Relaxed structures from a DFT study of Se on O's site in HfZrO4 (P-1)

They can include metastable forms and reference structures, such as a clean host or a free molecule. Learned potentials proposed many of the starting structures, and made any amorphous part.

A periodic cell (Hf24O95SeZr24, charge +2), relaxed in r2SCAN with forces of up to 0.12 eV/Å left:
144
Lattice="4.2063 -10.4216 -5.2528 -4.2767 -10.3946 5.2606 -6.9153 -0.0147 -10.4522" pbc="T T T"
Zr -3.625 -10.669 -14.221
O -2.332 -9.038 -13.01
O -4.295 -11.285 -12.274
O -4.339 -6.096 -12.256
Zr -0.955 -10.283 -11.926
Hf -3.183 -12.83 -11.553
Hf -3.157 -7.603 -11.55
O -4.895 -13.881 -11.271
O -4.845 -8.701 -11.269
O -6.771 -16.881 -10.562
O -6.717 -11.707 -10.562
O -1.595 -11.711 -10.581
O -6.697 -6.512 -10.553
O -6.791 -1.381 -10.605
O -2.06 -9.17 -10.363
O -3.912 -12.173 -9.653
O -3.89 -6.976 -9.66
O -3.928 -17.471 -9.555
Hf -5.817 -18.242 -9.382
Hf -5.641 -13.227 -9.361
Hf -5.615 -8.038 -9.367
Hf -0.5 -8.035 -9.407
Hf -5.632 -2.88 -9.356
Zr -2.747 -15.854 -8.921
Zr -7.942 -15.788 -8.917
Zr -7.851 -10.661 -8.93
Zr -2.725 -10.653 -8.931
Zr -7.841 -5.458 -8.918
Zr -2.703 -5.447 -8.948
O -4.489 -14.776 -8.676
O -4.454 -9.551 -8.658
O 0.651 -9.565 -8.723
O -4.452 -4.377 -8.666
O -1.138 -11.8 -7.977
O -1.114 -6.588 -7.987
O -6.201 -1.351 -7.967
O -6.344 -16.903 -7.937
O -6.263 -11.761 -7.934
O -6.241 -6.576 -7.931
O -1.644 -14.295 -7.739
O -6.786 -14.24 -7.714
O -6.767 -9.062 -7.675
O -1.623 -9.072 -7.748
O -6.745 -3.854 -7.717
O -8.654 -11.438 -7.122
O 1.67 -11.309 -7.074
O -3.454 -16.484 -7.004
O -3.425 -11.298 -7.018
O -8.552 -6.109 -6.959
O -3.411 -6.079 -7.019
Zr -0.051 -10.209 -6.771
Zr -5.19 -15.394 -6.738
Zr -5.131 -10.182 -6.747
Zr -5.139 -4.987 -6.74
Hf -2.297 -18.022 -6.317
Hf -7.405 -12.83 -6.304
Hf -2.254 -12.822 -6.324
Hf -7.311 -7.567 -6.29
Hf -2.223 -7.599 -6.336
O -4.036 -19.095 -6.126
O 1.133 -8.68 -6.069
O -3.976 -3.443 -6.062
O -9.117 -13.895 -5.967
O -3.983 -13.888 -6.047
O -3.933 -8.656 -6.049
O -9.117 -8.618 -5.958
O -0.696 -11.705 -5.357
O -5.856 -16.908 -5.341
O -0.715 -16.917 -5.344
O -5.791 -11.713 -5.319
O -5.82 -6.474 -5.311
O -0.661 -6.48 -5.35
O -1.196 -14.361 -5.12
O -6.308 -14.348 -5.106
O -6.164 -9.112 -5.082
O -1.161 -9.14 -5.12
O -6.283 -3.931 -5.1
O -1.164 -3.914 -5.14
Se -8.811 -10.15 -4.734
O -3.021 -1.735 -4.471
O -3.041 -17.396 -4.433
O -3.001 -12.178 -4.419
O 2.074 -12.157 -4.436
O -2.965 -6.939 -4.428
O 2.126 -6.944 -4.447
O -8.129 -12.2 -4.282
Hf -4.688 -13.298 -4.146
Hf 0.37 -13.245 -4.145
Hf -4.649 -7.992 -4.127
Hf 0.406 -8.025 -4.15
Hf -4.712 -2.846 -4.126
Zr -1.835 -15.869 -3.717
Zr -6.58 -10.662 -3.656
Zr -1.813 -10.646 -3.723
Zr -1.79 -5.419 -3.707
O -3.571 -14.791 -3.44
O 1.562 -14.753 -3.428
O -3.568 -9.567 -3.426
O 1.602 -9.523 -3.442
O -3.537 -4.338 -3.432
O -0.254 -16.986 -2.72
O -5.245 -11.853 -2.671
O -0.231 -11.776 -2.735
O -5.364 -6.586 -2.706
O -0.214 -6.561 -2.729
O -0.802 -19.474 -2.525
O -5.891 -14.277 -2.492
O -0.754 -14.272 -2.507
O -5.828 -9.084 -2.467
O -0.715 -9.056 -2.502
O -0.728 -3.85 -2.508
O -7.639 -11.19 -1.859
O -2.576 -16.494 -1.802
O -2.513 -11.275 -1.793
O -2.529 -6.094 -1.795
Zr -4.3 -15.396 -1.507
Zr 0.833 -15.376 -1.536
Zr 0.861 -10.194 -1.528
Zr -4.267 -5.009 -1.505
Zr 0.852 -4.984 -1.506
Zr -4.201 -10.182 -1.449
Hf -1.44 -18.02 -1.104
Hf -6.523 -12.801 -1.074
Hf -1.374 -12.802 -1.091
Hf -1.339 -7.589 -1.082
Hf -1.406 -2.422 -1.102
O -3.101 -13.88 -0.805
O -3.049 -8.67 -0.773
O -3.096 -3.491 -0.782
O -4.961 -11.676 -0.099
O -0.377 -19.509 0.082
O -0.296 -14.325 0.116
O -5.394 -9.122 0.129
O -0.254 -9.134 0.12
O -0.278 -3.965 0.117
O -2.161 -12.115 0.762
O -2.11 -6.94 0.824
Hf -3.866 -13.202 1.075
Hf -3.833 -8.011 1.114
Zr -6.11 -10.616 1.51
O -2.707 -14.691 1.834
O -2.657 -9.51 1.849
O -4.521 -11.757 2.49
Zr -3.493 -10.284 3.646

A periodic cell (Hf24O95SeZr24, charge +4), relaxed in r2SCAN:
144
Lattice="4.2063 -10.4216 -5.2528 -4.2767 -10.3946 5.2606 -6.9153 -0.0147 -10.4522" pbc="T T T"
Zr -3.659 -10.684 -14.178
O -2.384 -9.132 -13.049
O -4.315 -11.313 -12.258
O -4.348 -6.081 -12.245
Zr -1.036 -10.36 -11.889
Hf -3.184 -7.595 -11.555
Hf -3.203 -12.846 -11.546
O -4.834 -8.714 -11.252
O -4.865 -13.937 -11.23
O -6.71 -11.716 -10.548
O -1.619 -11.728 -10.546
O -6.683 -6.491 -10.545
O -6.685 -1.289 -10.537
O -2.007 -9.156 -10.366
O -3.92 -12.164 -9.65
O -3.886 -6.961 -9.669
O -4.054 -17.261 -9.633
Hf -6.019 -18.328 -9.492
Hf -5.636 -13.226 -9.351
Hf -5.609 -8.028 -9.352
Hf -0.497 -7.99 -9.379
Hf -5.581 -2.816 -9.36
Zr -2.65 -15.702 -8.967
Zr -7.978 -15.789 -8.933
Zr -7.835 -10.648 -8.909
Zr -2.737 -10.647 -8.907
Zr -7.806 -5.434 -8.907
Zr -2.706 -5.437 -8.94
O 0.682 -9.515 -8.734
O -4.435 -14.733 -8.606
O -4.441 -9.535 -8.628
O -4.415 -4.319 -8.645
Se -3.892 -18.328 -8.044
O -6.402 -16.932 -7.973
O -1.139 -11.799 -7.963
O -1.117 -6.582 -7.984
O -6.264 -11.762 -7.925
O -6.242 -6.573 -7.919
O -6.196 -1.353 -7.922
O -1.648 -14.306 -7.728
O -6.799 -14.235 -7.711
O -6.744 -9.06 -7.658
O -1.63 -9.063 -7.741
O -6.73 -3.857 -7.7
O -3.666 -16.771 -7.15
O 1.679 -11.3 -7.062
O -8.598 -11.316 -7.024
O -3.443 -11.316 -7.015
O -8.602 -6.198 -6.983
O -3.424 -6.096 -7.027
Zr -0.059 -10.208 -6.773
Zr -5.315 -15.343 -6.742
Zr -5.14 -10.191 -6.728
Zr -5.133 -4.994 -6.748
Hf -7.425 -12.765 -6.283
Hf -2.261 -12.825 -6.304
Hf -7.373 -7.633 -6.287
Hf -2.248 -7.606 -6.31
O -3.97 -19.093 -6.179
O 1.102 -8.679 -6.07
O -3.944 -14.012 -6.014
O -9.106 -13.861 -5.964
O -3.99 -8.662 -5.998
O -3.961 -3.434 -6.046
O -9.051 -8.838 -5.671
O -5.856 -16.896 -5.355
O -0.69 -11.709 -5.357
O -5.772 -11.722 -5.316
O -5.888 -6.488 -5.29
O -0.692 -6.478 -5.345
O -1.169 -14.352 -5.126
O -6.328 -14.325 -5.1
O -1.171 -9.142 -5.121
O -6.245 -3.904 -5.102
O -1.169 -3.893 -5.126
O -6.299 -9.137 -5
O -3.023 -17.349 -4.51
O 2.112 -6.957 -4.454
O -3.012 -1.687 -4.473
O -3.01 -12.186 -4.436
O 2.108 -12.169 -4.437
O -8.163 -12.007 -4.404
O -3.006 -6.927 -4.413
Hf -4.689 -13.299 -4.138
Hf 0.395 -13.24 -4.143
Hf -4.654 -8.036 -4.081
Hf 0.39 -8.031 -4.138
Hf -4.657 -2.805 -4.118
Zr -1.832 -15.831 -3.705
Zr -6.717 -10.735 -3.692
Zr -1.785 -10.66 -3.727
Zr -1.782 -5.421 -3.706
O -3.562 -14.764 -3.404
O 1.582 -14.742 -3.413
O -3.488 -9.556 -3.425
O 1.587 -9.526 -3.43
O -3.534 -4.325 -3.421
O -0.279 -16.974 -2.731
O -5.319 -11.829 -2.701
O -0.197 -11.785 -2.727
O -5.393 -6.56 -2.655
O -0.212 -6.556 -2.725
O -0.749 -19.472 -2.49
O -5.884 -14.265 -2.478
O -0.746 -14.275 -2.501
O -0.714 -9.063 -2.489
O -0.732 -3.838 -2.492
O -5.664 -9.152 -2.394
O -7.715 -11.179 -1.884
O -2.614 -16.501 -1.828
O -2.493 -11.334 -1.824
O -2.52 -6.101 -1.796
Zr -4.311 -15.372 -1.486
Zr 0.837 -15.39 -1.541
Zr 0.847 -10.198 -1.508
Zr -4.2 -4.974 -1.492
Zr 0.851 -4.962 -1.489
Zr -4.139 -10.226 -1.449
Hf -1.502 -18.013 -1.148
Hf -6.517 -12.79 -1.061
Hf -1.356 -12.82 -1.068
Hf -1.324 -7.589 -1.074
Hf -1.341 -2.384 -1.079
Hf -6.229 -7.671 -0.946
O -3.087 -13.889 -0.765
O -3.047 -3.463 -0.788
O -3.019 -8.692 -0.729
O 0.075 -16.875 -0.168
O -4.956 -11.667 -0.082
O -4.833 -6.468 -0.06
O -0.444 -19.551 0.076
O -0.281 -14.333 0.127
O -0.242 -9.128 0.141
O -0.241 -3.912 0.138
O -5.326 -9.108 0.198
O -2.159 -12.086 0.798
O -2.078 -6.911 0.818
Hf -3.867 -13.181 1.108
Hf -3.747 -7.997 1.177
Zr -6.065 -10.606 1.576
O -2.716 -14.68 1.852
O -2.571 -9.43 1.953
O -4.474 -11.736 2.544
Zr -3.392 -10.197 3.76

A periodic cell (Hf24O95SeZr24, charge -2), relaxed in r2SCAN:
144
Lattice="4.2063 -10.4216 -5.2528 -4.2767 -10.3946 5.2606 -6.9153 -0.0147 -10.4522" pbc="T T T"
Zr -3.507 -10.637 -14.178
O -2.588 -9.029 -12.978
O -4.303 -11.317 -12.255
O -4.344 -6.096 -12.257
Zr -0.927 -10.201 -12.042
Hf -3.138 -7.596 -11.557
Hf -3.143 -12.827 -11.544
O -4.86 -8.681 -11.251
O -4.857 -13.923 -11.239
O -6.716 -11.698 -10.559
O -1.589 -11.727 -10.562
O -6.693 -6.507 -10.563
O -6.663 -1.329 -10.56
O -2.074 -9.136 -10.364
O -4.216 -16.892 -9.973
O -3.922 -12.139 -9.666
O -3.898 -6.952 -9.646
Hf -5.883 -18.347 -9.482
Hf -0.476 -8.075 -9.352
Hf -5.611 -8.043 -9.354
Hf -5.591 -2.857 -9.358
Hf -5.628 -13.224 -9.342
Zr -2.703 -10.65 -8.956
Zr -7.822 -5.457 -8.959
Zr -2.798 -15.89 -8.935
Zr -7.914 -15.807 -8.925
Zr -7.848 -10.626 -8.914
Zr -2.692 -5.458 -8.934
O -4.437 -9.541 -8.652
O -4.431 -14.633 -8.556
O -4.422 -4.356 -8.635
O 0.737 -9.508 -8.547
O -6.351 -16.911 -7.972
O -1.119 -11.768 -7.964
O -6.263 -11.758 -7.946
O -6.245 -6.572 -7.938
O -1.118 -6.57 -7.945
O -6.223 -1.445 -7.909
O -1.623 -14.252 -7.725
O -6.795 -14.245 -7.708
O -6.759 -9.051 -7.71
O -1.618 -9.074 -7.732
O -6.741 -3.905 -7.7
O -8.623 -6.19 -7.189
O -8.562 -11.281 -6.981
O -3.424 -11.308 -7.029
O 1.692 -11.31 -7.028
O -3.426 -6.107 -7.011
O -3.44 -16.422 -6.949
Zr -5.189 -15.383 -6.721
Zr -5.153 -10.194 -6.737
Zr -0.037 -10.206 -6.731
Zr -5.155 -5.016 -6.717
Hf -2.314 -18.062 -6.307
Hf -7.409 -12.807 -6.298
Hf -2.264 -12.817 -6.313
Hf -7.428 -7.56 -6.291
Hf -2.237 -7.607 -6.306
O -9.119 -13.898 -6.002
O -3.98 -13.878 -5.992
O -3.923 -8.692 -6.028
O 1.117 -8.659 -6.033
O -9.153 -8.619 -6.014
O -3.95 -3.495 -6.014
O -3.879 -19.287 -5.733
O -5.832 -16.922 -5.327
O -5.801 -11.749 -5.344
O -0.687 -11.72 -5.341
O -5.851 -6.543 -5.313
O -0.681 -6.482 -5.334
O -6.307 -14.364 -5.086
O -1.167 -14.354 -5.111
O -6.194 -9.203 -5.139
O -1.153 -9.15 -5.108
O -6.267 -3.96 -5.082
O -1.143 -3.926 -5.113
O -3.051 -17.34 -4.411
O -8.149 -12.192 -4.413
O -3.001 -12.168 -4.41
O 2.139 -12.159 -4.436
O -2.998 -6.95 -4.415
O 2.106 -6.937 -4.434
O -3.002 -1.72 -4.43
Hf -4.717 -13.25 -4.123
Hf 0.429 -13.237 -4.15
Hf -4.693 -8.06 -4.105
Hf 0.427 -8.044 -4.128
Hf -4.715 -2.826 -4.122
Zr -1.839 -15.85 -3.727
Zr -6.872 -10.749 -3.686
Zr -1.786 -10.661 -3.707
Zr -1.807 -5.433 -3.703
O -3.563 -14.736 -3.402
O 1.587 -14.73 -3.437
O -3.459 -9.555 -3.435
O 1.603 -9.542 -3.437
O -3.524 -4.325 -3.422
Se -8.019 -8.557 -3.106
O -0.28 -16.977 -2.765
O -5.312 -11.811 -2.68
O -0.191 -11.794 -2.725
O -0.223 -6.567 -2.726
O -5.341 -6.55 -2.728
O -0.761 -19.465 -2.504
O -5.888 -14.273 -2.465
O -0.718 -14.282 -2.479
O -0.7 -9.071 -2.491
O -0.719 -3.846 -2.498
O -5.597 -9.093 -2.407
O -2.6 -16.484 -1.809
O -7.7 -11.34 -1.833
O -2.486 -11.325 -1.794
O -2.532 -6.099 -1.805
Zr -4.301 -15.381 -1.488
Zr 0.88 -15.403 -1.526
Zr -4.193 -10.215 -1.462
Zr 0.898 -10.197 -1.528
Zr -4.28 -5.006 -1.517
Zr 0.861 -4.984 -1.519
Hf -1.457 -18.005 -1.136
Hf -6.518 -12.799 -1.051
Hf -1.341 -12.82 -1.069
Hf -1.345 -7.6 -1.091
Hf -1.345 -2.385 -1.068
O -3.08 -13.881 -0.77
O -3.02 -8.706 -0.768
O -3.053 -3.485 -0.791
O 0.043 -16.849 -0.18
O -4.942 -11.696 -0.076
O -4.922 -6.503 -0.113
O -0.468 -19.508 0.045
O -0.267 -14.317 0.142
O -0.257 -9.129 0.126
O -0.246 -3.932 0.109
O -5.355 -9.137 0.176
O -2.13 -12.133 0.829
O -2.122 -6.92 0.753
Hf -3.862 -13.196 1.114
Hf -3.822 -8.019 1.11
Zr -6.07 -10.609 1.567
O -2.703 -14.706 1.831
O -2.645 -9.51 1.844
O -4.484 -11.745 2.535
Zr -3.387 -10.173 3.78

A periodic cell (Hf24O95SeZr24, charge -1, atomic moments summing to 0.7 μB), relaxed in r2SCAN with forces of up to 0.24 eV/Å left:
144
Lattice="4.2063 -10.4216 -5.2528 -4.2767 -10.3946 5.2606 -6.9153 -0.0147 -10.4522" pbc="T T T"
Zr -3.576 -10.649 -14.177
O -2.515 -9.054 -13.023
O -4.309 -11.311 -12.265
O -4.335 -6.086 -12.256
Zr -0.901 -10.212 -11.971
Hf -3.135 -7.603 -11.572
Hf -3.141 -12.817 -11.548
O -4.848 -8.685 -11.262
O -4.846 -13.916 -11.24
O -6.714 -11.69 -10.559
O -1.586 -11.729 -10.561
O -6.688 -6.493 -10.565
O -6.672 -1.279 -10.56
O -2.069 -9.133 -10.366
O -4.222 -16.892 -9.976
O -3.921 -12.128 -9.674
O -3.892 -6.949 -9.664
Hf -5.879 -18.262 -9.494
Hf -5.602 -8.032 -9.357
Hf -5.58 -2.828 -9.358
Hf -5.622 -13.217 -9.344
Hf -0.475 -8.063 -9.347
Zr -7.814 -5.446 -8.961
Zr -2.793 -15.876 -8.944
Zr -7.925 -15.78 -8.924
Zr -7.842 -10.621 -8.922
Zr -2.705 -10.648 -8.946
Zr -2.692 -5.451 -8.943
O -4.432 -9.532 -8.652
O -4.427 -14.626 -8.559
O -4.412 -4.33 -8.637
O 0.743 -9.49 -8.534
O -6.352 -16.899 -7.979
O -1.118 -11.767 -7.961
O -1.117 -6.564 -7.951
O -6.26 -11.748 -7.948
O -6.239 -6.559 -7.944
O -6.214 -1.384 -7.94
O -1.624 -14.257 -7.729
O -6.79 -14.233 -7.709
O -1.616 -9.069 -7.733
O -6.755 -9.042 -7.712
O -6.729 -3.873 -7.704
O -8.625 -6.203 -7.196
O -3.452 -16.446 -6.976
O -8.574 -11.287 -7.012
O -3.425 -11.309 -7.031
O 1.699 -11.302 -7.025
O -3.429 -6.103 -7.023
Zr -5.185 -15.375 -6.723
Zr -5.149 -10.187 -6.737
Zr -0.037 -10.204 -6.729
Zr -5.151 -5.004 -6.721
Hf -2.314 -18.063 -6.315
Hf -7.402 -12.789 -6.302
Hf -2.259 -12.816 -6.315
Hf -7.419 -7.565 -6.3
Hf -2.238 -7.599 -6.311
O -9.11 -13.877 -5.995
O -3.966 -13.891 -5.991
O -9.125 -8.675 -5.965
O -3.92 -8.686 -6.032
O 1.141 -8.673 -6.015
O -3.944 -3.494 -6.006
O -3.863 -19.301 -5.717
O -5.832 -16.923 -5.343
O -5.787 -11.751 -5.345
O -0.683 -11.719 -5.342
O -5.863 -6.542 -5.318
O -0.671 -6.484 -5.335
O -6.305 -14.354 -5.089
O -1.164 -14.355 -5.116
O -6.186 -9.202 -5.136
O -1.146 -9.143 -5.111
O -6.266 -3.952 -5.087
O -1.137 -3.926 -5.113
O -3.056 -17.33 -4.424
O -2.993 -12.168 -4.413
O 2.128 -12.155 -4.436
O -8.159 -12.122 -4.425
O -2.996 -6.942 -4.422
O 2.122 -6.94 -4.428
O -3.002 -1.716 -4.426
Hf 0.413 -13.24 -4.151
Hf -4.704 -13.256 -4.125
Hf -4.684 -8.059 -4.109
Hf 0.42 -8.028 -4.129
Hf -4.71 -2.828 -4.117
Zr -1.838 -15.852 -3.732
Zr -6.815 -10.754 -3.676
Zr -1.787 -10.656 -3.71
Zr -1.804 -5.427 -3.705
O -3.554 -14.737 -3.397
O 1.597 -14.716 -3.437
O -3.458 -9.55 -3.434
O 1.599 -9.54 -3.437
O -3.524 -4.325 -3.421
Se -8.06 -8.599 -3.117
O -0.278 -16.969 -2.771
O -5.279 -11.817 -2.673
O -0.186 -11.788 -2.726
O -5.356 -6.559 -2.738
O -0.216 -6.554 -2.726
O -0.755 -19.458 -2.497
O -5.882 -14.272 -2.467
O -0.714 -14.277 -2.485
O -0.693 -9.06 -2.494
O -0.716 -3.838 -2.496
O -5.602 -9.101 -2.407
O -2.598 -16.495 -1.811
O -7.678 -11.344 -1.822
O -2.478 -11.315 -1.795
O -2.532 -6.096 -1.813
Zr -4.298 -15.379 -1.489
Zr 0.89 -15.386 -1.538
Zr -4.185 -10.211 -1.455
Zr 0.88 -10.191 -1.519
Zr -4.276 -5.004 -1.521
Zr 0.869 -4.969 -1.51
Hf -1.463 -18.001 -1.136
Hf -1.342 -12.816 -1.073
Hf -1.342 -7.587 -1.094
Hf -1.345 -2.385 -1.076
Hf -6.509 -12.804 -1.047
O -3.074 -13.882 -0.77
O -3.015 -8.696 -0.772
O -3.051 -3.481 -0.793
O 0.044 -16.831 -0.194
O -4.942 -11.692 -0.074
O -4.927 -6.502 -0.124
O -0.383 -19.513 0.077
O -0.26 -14.304 0.139
O -0.248 -9.117 0.121
O -0.237 -3.907 0.112
O -5.348 -9.129 0.18
O -2.12 -6.9 0.744
O -2.131 -12.122 0.818
Hf -3.864 -13.184 1.108
Hf -3.819 -7.999 1.098
Zr -6.079 -10.603 1.56
O -2.702 -14.69 1.837
O -2.641 -9.491 1.836
O -4.484 -11.734 2.529
Zr -3.389 -10.168 3.735

A periodic cell (Hf24O95SeZr24, charge +1, atomic moments summing to 0.8 μB), relaxed in r2SCAN with forces of up to 0.21 eV/Å left:
144
Lattice="4.2063 -10.4216 -5.2528 -4.2767 -10.3946 5.2606 -6.9153 -0.0147 -10.4522" pbc="T T T"
Zr -3.601 -10.649 -14.195
O -2.418 -9.019 -12.972
O -4.282 -11.275 -12.256
O -4.332 -6.079 -12.239
Zr -0.93 -10.263 -11.939
Hf -3.159 -12.83 -11.55
Hf -3.157 -7.605 -11.546
O -4.898 -13.844 -11.279
O -4.86 -8.686 -11.266
O -6.805 -16.829 -10.577
O -1.572 -11.711 -10.58
O -6.741 -1.334 -10.576
O -6.71 -11.697 -10.55
O -6.692 -6.504 -10.546
O -2.043 -9.174 -10.354
O -3.954 -17.449 -9.594
O -3.888 -12.181 -9.639
O -3.873 -6.999 -9.637
Hf -5.843 -18.2 -9.42
Hf -5.627 -13.222 -9.353
Hf -5.613 -8.04 -9.357
Hf -0.482 -8.043 -9.399
Hf -5.552 -2.871 -9.354
Zr -2.737 -15.863 -8.931
Zr -7.94 -15.771 -8.911
Zr -7.842 -10.652 -8.909
Zr -2.707 -10.654 -8.929
Zr -2.688 -5.463 -8.941
Zr -7.82 -5.433 -8.912
O -4.479 -14.782 -8.683
O -4.446 -9.561 -8.66
O 0.673 -9.571 -8.713
O -4.469 -4.447 -8.683
O -1.122 -11.803 -7.971
O -1.102 -6.6 -7.974
O -6.341 -16.895 -7.939
O -6.244 -11.768 -7.927
O -6.249 -6.591 -7.928
O -6.196 -1.383 -7.94
O -1.633 -14.297 -7.737
O -6.772 -14.245 -7.709
O -6.759 -9.064 -7.694
O -1.614 -9.078 -7.737
O -6.716 -3.853 -7.713
O 1.691 -11.298 -7.052
O -3.443 -16.501 -7.015
O -8.559 -11.308 -6.98
O -3.408 -11.291 -7.008
O -3.4 -6.088 -7.002
O -8.502 -6.002 -6.949
Zr -5.136 -10.19 -6.75
Zr -0.037 -10.209 -6.765
Zr -5.177 -15.409 -6.741
Zr -5.146 -5.016 -6.732
Hf -2.275 -18.03 -6.318
Hf -7.385 -12.831 -6.273
Hf -2.245 -12.823 -6.32
Hf -7.391 -7.592 -6.305
Hf -2.224 -7.61 -6.32
O -9.245 -8.448 -6.179
O -4.018 -19.098 -6.111
O 1.126 -8.663 -6.07
O -3.968 -3.461 -6.06
O -9.126 -13.86 -6.008
O -3.961 -13.9 -6.047
O -3.946 -8.664 -6.042
O -0.685 -11.701 -5.35
O -5.841 -16.926 -5.337
O -0.701 -16.916 -5.343
O -5.73 -11.731 -5.321
O -5.833 -6.499 -5.307
O -0.667 -6.486 -5.34
O -6.266 -14.392 -5.114
O -1.173 -14.359 -5.12
O -6.22 -9.16 -5.097
O -1.158 -9.145 -5.109
O -6.275 -3.94 -5.097
O -1.147 -3.926 -5.122
O -3.026 -17.395 -4.432
O -2.979 -12.197 -4.401
O 2.1 -12.146 -4.426
O -2.974 -6.963 -4.405
O 2.125 -6.939 -4.435
O -2.986 -1.761 -4.435
O -7.952 -12.396 -4.272
Se -8.922 -10.046 -4.283
Hf 0.389 -13.229 -4.15
Hf -4.677 -13.311 -4.139
Hf -4.681 -8.015 -4.135
Hf 0.415 -8.026 -4.141
Hf -4.697 -2.844 -4.126
Zr -1.818 -15.867 -3.715
Zr -6.6 -10.729 -3.673
Zr -1.81 -10.647 -3.709
Zr -1.79 -5.43 -3.7
O -3.557 -14.798 -3.432
O 1.564 -14.746 -3.446
O -3.571 -9.582 -3.428
O 1.594 -9.534 -3.441
O -3.536 -4.355 -3.433
O -0.245 -16.978 -2.724
O -0.223 -11.771 -2.726
O -5.353 -6.596 -2.705
O -0.211 -6.562 -2.719
O -5.227 -11.875 -2.648
O -0.78 -19.471 -2.511
O -5.881 -14.297 -2.481
O -0.746 -14.259 -2.503
O -5.832 -9.103 -2.476
O -0.716 -9.054 -2.492
O -0.728 -3.846 -2.495
O -2.568 -16.488 -1.799
O -2.5 -11.261 -1.761
O -7.614 -11.229 -1.805
O -2.513 -6.083 -1.774
Zr -4.289 -15.396 -1.493
Zr 0.849 -15.354 -1.538
Zr 0.866 -10.194 -1.519
Zr -4.25 -4.999 -1.497
Zr 0.851 -4.981 -1.499
Zr -4.21 -10.185 -1.447
Hf -1.434 -18.017 -1.109
Hf -6.511 -12.815 -1.054
Hf -1.367 -12.801 -1.07
Hf -1.336 -7.593 -1.068
Hf -1.358 -2.393 -1.083
O -3.097 -13.869 -0.794
O -3.057 -8.655 -0.78
O -3.072 -3.469 -0.791
O -4.938 -11.676 -0.071
O -0.413 -19.478 0.101
O -0.287 -14.304 0.125
O -5.385 -9.123 0.137
O -0.259 -9.135 0.129
O -0.244 -3.941 0.128
O -2.123 -12.153 0.828
O -2.089 -6.954 0.855
Hf -3.864 -13.19 1.107
Hf -3.814 -8.021 1.132
Zr -6.067 -10.62 1.545
O -2.719 -14.708 1.833
O -2.675 -9.57 1.808
O -4.479 -11.747 2.534
Zr -3.393 -10.194 3.746
